## alpha-cristobalite SiO2 (101) surface carrying 4.9 × 10¹⁴ single silanols/cm², band of the O-H stretch of OH bonded to Hf (the 3rd highest in wavenumber of 3 such; one mode per cell) at the reacting site before the step Hf-O-H* + Zr(NMe2)4 → Hf-O-Zr(NMe2)3* + HNMe2 (earlier: HfCl4 binds at O-H and loses Cl as HCl, then H2O replaces the grafted group's Cl with OH, releasing HCl (three times)), in-plane cell area of 1.6 nm²
rev-vdW-DF2 results
remark: not checked against measurements
per-cell infrared absorption intensity for light polarized normal to the surface: 19 km/mol

## amorphous InGaZnO4 with 6.9 OH per nm², band of the umbrella of CH3 bonded to C (one mode per cell) at the reacting site after the step O-H* + ZnEt2 → O-ZnEt* + C2H6, 1.2 nm² cell
r²SCAN+rVV10 results
remark: not checked against measurements; one small patch, and a learned potential made the glass; noisy force constants; the product may have lower forms
per-cell infrared absorption intensity for light polarized normal to the surface: 2.3 km/mol

## H-saturated Si(100)-2×1 (two H per dimer, one on each Si), band of the Mo-O stretch of O bonded to Mo (one mode per cell) at the reacting site after the step Si-H* + MoOCl4 → Si-MoOCl3* + HCl, in-plane cell area of 1.2 nm²
r²SCAN+rVV10 results
remark: not checked against measurements; the product may have lower forms
per-cell infrared absorption intensity for light polarized normal to the surface: 0.1 km/mol

## AlN(10-10), with one NH2 on each top Al and one H on each top N, band of the torsion of NH2 bonded to Al (mixed with the wag of NH2 bonded to Al; rock of NH2 bonded to Al; one mode per cell) at the reacting site before the step N-H* + HfCl4 → N-HfCl3* + HCl, 0.9 nm² cell
GGA-PBEsol results
remark: not checked against measurements; less sure, as it couples to atoms that were held
per-cell infrared absorption intensity for light polarized normal to the surface: 17 km/mol

## β-Si3N4(0001) surface terminated with 6.0 NH2 and 6.0 NH per nm², band of the C-N stretch of N bonded to C and Mo (mixed with the Mo-N stretch of N bonded to C and Mo; the higher in wavenumber of 2 such; one mode per cell) at the reacting site after the step N-H* + Mo(NtBu)2(NMe2)2 → N-Mo(NtBu)2(NMe2)* + HNMe2, in-plane cell area of 1.5 nm²
GGA-PBEsol results
remark: not checked against measurements; the product may have lower forms
per-cell infrared absorption intensity for light polarized normal to the surface: 47 km/mol

## H2S/zb-ZnS(110) (one molecule per top-layer Zn, 1/3 dissociated into SH and H), band of the symmetric Hf-Cl stretch of Cl bonded to Hf (mixed with the Zn-S stretch of SH bonded to Hf and Zn; one mode per cell) at the reacting site after the step S-H* + HfCl4 → S-HfCl3* + HCl, in-plane cell area of 1.2 nm²
GGA-PBEsol results
remark: not checked against measurements; the product may have lower forms
per-cell infrared absorption intensity for light polarized normal to the surface: 5.1 km/mol

## clean Si0.75Ge0.25(001)(2×1), band of the Si-Si stretch of SiH3 bonded to Si (mixed with the motion of the slab's own bonds; one mode per cell) at the reacting site after the step SiH4(g) → SiH3* + H* (at the two atoms of one dimer (bare Si and bare Si)), in-plane cell area of 2.4 nm²
r²SCAN+rVV10 results
remark: not checked against measurements; the product may have lower forms
per-cell infrared absorption intensity for light polarized normal to the surface: 0.2 km/mol

## adsorbate-free Ru(0001), band of the bend of CH bonded to two C and Ru (mixed with the skeletal bend at Ru bonded to 10 C; skeletal bend at CH bonded to two C and two Ru; the 6th highest in wavenumber of 6 such; one mode per cell) at the reacting site after the step RuCp2 → C10H9Ru* + H* (RuCp2 dissociates at a C-H bond of a ring), in-plane cell area of 1.0 nm²
rev-vdW-DF2 results
remark: not checked against measurements; the product may have lower forms
per-cell infrared absorption intensity for light polarized normal to the surface: 0.0 km/mol

## θ_O = 0.5 ML on W(110), threefold hollow sites, (2×1), band of the rock of CH3 bonded to Si (the highest in wavenumber of 3 such; 3 modes per cell) at the reacting site after the step SiMe3(NMe2) → SiMe3* + NMe2*, in-plane cell area of 1.1 nm²
rev-vdW-DF2 results
remark: not checked against measurements; the product may have lower forms
per-cell infrared absorption intensity for light polarized normal to the surface: 47 km/mol

## hydroxyl-covered (0001) face of alpha-Al2O3 with 15.3 bridged OH groups/nm², band of the skeletal bend at C bonded to O and Ru (mixed with the skeletal bend at Ru bonded to six C and O; the higher in wavenumber of 2 such; one mode per cell) at the reacting site after the step Ru(chd)(CO)3 → Ru(chd)(CO)2* + CO (chd = 1,3-cyclohexadiene), in-plane cell area of 1.4 nm²
GGA-PBEsol results
remark: not checked against measurements; the product may have lower forms; less sure, as it couples to atoms that were held
per-cell infrared absorption intensity for light polarized normal to the surface: 0.2 km/mol

## adsorbate-free Mo(110), band of the antisymmetric stretch of H bonded to Mo and Si (mixed with the symmetric stretch of H bonded to Mo and Si; one mode per cell) at the reacting site after the step SiH2Cl* → SiH2* + Cl* (earlier: SiH2Cl2 dissociates at its bond to Cl), in-plane cell area of 1.1 nm²
GGA-PBEsol results
remark: not checked against measurements; the product may have lower forms
per-cell infrared absorption intensity for light polarized normal to the surface: 0.4 km/mol

## adsorbate-free Ir(111), band of the Ru-O stretch of O bonded to Ru (one mode per cell) at the reacting site after the step RuO4 → RuO3* + O*, in-plane cell area of 1.0 nm²
r²SCAN+rVV10 results
remark: not checked against measurements; the product may have lower forms
per-cell infrared absorption intensity for light polarized normal to the surface: 77 km/mol

## adsorbate-free InP(110), band of the Hf-P stretch of P bonded to Hf and three In (mixed with the symmetric Hf-Cl stretch of Cl bonded to Hf and In; motion of the slab's own bonds; one mode per cell) at the reacting site after the step HfCl4 → HfCl3* + Cl*, in-plane cell area of 1.5 nm²
r²SCAN+rVV10 results
remark: not checked against measurements; noisy force constants; the product may have lower forms
per-cell infrared absorption intensity for light polarized normal to the surface: 13 km/mol

## adsorbate-free Al(111), band of the bend of CH bonded to two C (mixed with the C-C stretch of CH bonded to two C; bend of CH bonded to two C and Ru; the highest in wavenumber of 6 such; one mode per cell) at the reacting site after the step RuCp2 → Ru(C5H5)* + C5H5*, in-plane cell area of 1.1 nm²
r²SCAN+rVV10 results
remark: not checked against measurements; the product may have lower forms
per-cell infrared absorption intensity for light polarized normal to the surface: 0.0 km/mol

## (-111) facet of monoclinic HfO2 hydroxylated to 2.3 terminal and 2.3 bridging OH sites per nm², band of the bend of OH bonded to Hf (one mode per cell) at the reacting site before the step O-H* + AlEt3 → O-AlEt2* + C2H6, in-plane cell area of 1.3 nm²
rev-vdW-DF2 results
remark: not checked against measurements
per-cell infrared absorption intensity for light polarized normal to the surface: 23 km/mol